crystal, space group, case, method, result
orthorhombic MoPt2Si3, #26, -, DFT-r2SCAN, longest Si bond length in the first coordination shell 2.730 Å
monoclinic Zr2TiPdSi4, #6, +1.5% uniaxial deformation along [001], DFT-r2SCAN, longest Si bond length in the first coordination shell 3.406 Å; avg. transverse strain εT -0.453 %